DFT results

| Crystal | Symmetry | System | Theory | Remark | Result |
|---|---|---|---|---|---|
| LaPd₂In | P6₃/mmc, #194 | structure optimized with r2SCAN | HSE06 + Boltzmann transport with a constant mean free path | not checked against measurements | three-axis-averaged transverse orbital Δρ/ρ(0) at Bℓ = 100 T nm (ℓ the mean free path) 2.5 %; three-axis-averaged transverse orbital Δρ/ρ(0) at Bℓ = 1000 T nm (ℓ the mean free path) 42 %; orbital Δρ/ρ (B ∥ I, three-axis average, Bℓ = 100 T nm) 1.5 %; orbital Δρ/ρ (B ∥ I, three-axis average, Bℓ = 1000 T nm) 18 % |
| gas-phase reaction AlCl3(SMe2) → AlCl3 + Me2S | - | - | PBE0-D3(BJ) | - | Al-S bond length to the leaving ligand in the reactant 2.384 angstrom; total Mayer-Wiberg bond order to the leaving ligand 0.52; relaxed stretching force constant of the bond being broken 99 N/m; Bader fragment charge of the leaving ligand before dissociation 0.05 e; vertical bond dissociation energy, electronic energy only 168 kJ/mol |
| gas-phase dissociation TiCl3(O2CH)⁺ (rearranged) → TiCl3 + O2CH⁺ (rearranged) | - | - | ωB97M-V//ωB97X-D3(BJ) | not checked against measurements | energy change on dissociation at 0 K 0.65 eV |
| amorphous SiO2 | - | reaction Si-O + HBr → Si-Br + H-O of one molecule with one Si-O bond, at one 1.62 Å bond picked as typical, with the attacked Si bonded to 4 O, and the leaving O to 2 Si at an angle of 128° to the bond, at the transition state | r²SCAN+rVV10 | a learned potential made the glass | interatomic distance from the attacked Si center to the leaving-group O 1.82 angstrom; d(Si–Br) between the attacked atom and the Br from the molecule 2.67 angstrom; d(Br_molecule–H_transferred) 1.91 angstrom; distance of the transferred hydrogen atom from the leaving oxygen atom 1.03 angstrom |
| Si0.5Ge0.5(100)-(2×1), with one H on each dimer atom | - | C atom (in C2H5O2; bonded to H, 2 O and C) of reacted acetic acid (turned into C2H5O2 (with H from the slab, on Si)), coverage 0.82 per nm² | PBEsol ΔSCF on r²SCAN+rVV10 geometries | one random arrangement of the alloy; other products may be lower | binding energy Eb of the carbon 1s level with respect to the vacuum level of the surface without adsorbates (calibrated to one measured line) 292.49 eV |
| the reactant complex of the gas-phase abstraction Ru(dmbd)(CO)3 + H → Ru(CH3C(CH2)C(CH2)CH2)(CO)3 + H2 | - | doublet; dmbd: 2,3-dimethylbutadiene | ωB97X-D3(BJ) | - | relative entropy at 298 K and 1 bar (vs. separated reactants) -79.4 J/(mol K); internuclear distance R(Ru–H) of the additional bond between the two reactant fragments 1.63 angstrom; MBO of the extra Ru–H bond between the two reactants 0.81; Hirshfeld charge of the first reactant fragment 0.11 e; total spin population on the atoms of the first reactant 0.99 |
| wurtzite GaN with La on 16.7% of the cation sites | - | (0001) film at +3% biaxial strain, one quasi-random Ga40La8N48 cell | r2SCAN | not checked against measurements | lattice constant a 3.421 angstrom; c lattice parameter 5.236 angstrom |
| the gas-phase dissociation IrH2Cl⁻ → IrH2 + Cl⁻ | - | - | ωB97M-V//ωB97X-D3(BJ) | not checked against measurements | energy change on dissociation at 0 K 2.39 eV |